According to DFT (r2SCAN), YBrF₂ [#11] has a bulk modulus of 62 GPa.
According to DFT (r2SCAN), Hf₂TcRh [#123] has a bulk modulus of 196 GPa.
According to r2SCAN+U, TiV₂O₆ [#8] has a bulk modulus of 151 GPa.
At the DFT (r2SCAN) level, Mn₅PdS₈ [#216] shows a bulk modulus of 77 GPa.
At the DFT (r2SCAN) level, HgSO₄ [#31] shows a bulk modulus of 71 GPa.
At the DFT (r2SCAN) level, ZrTa₅C₅ [#8] shows a bulk modulus of 266 GPa.
According to DFT (r2SCAN), Mn₂FeB₂ [#65] has a bulk modulus of 212 GPa.
According to r2SCAN+rVV10, KPtSb₂ [#160] has a bulk modulus of 44 GPa.
According to DFT (r2SCAN), TaMo₆ [#139] has a bulk modulus of 266 GPa.
According to r2SCAN+rVV10, Cs₃Hg₆Bi [#160] has a bulk modulus of 14 GPa.
At the DFT (r2SCAN) level, Fe4Co5 [I4/mmm] shows a bulk modulus of 202 GPa.
At the DFT (r2SCAN) level, ZrIn₃ [#139] shows a bulk modulus of 85 GPa.
At the r2SCAN+rVV10 level, LiTlCdSe₃ [#8] shows a bulk modulus of 38 GPa.
At the r2SCAN+rVV10 level, HgCd₃ [#194] shows a bulk modulus of 55 GPa.
According to r2SCAN+rVV10, BaYIn₂ [#123] has a bulk modulus of 41 GPa.
According to DFT (r2SCAN), Ta₃SiN [#63] has a bulk modulus of 266 GPa.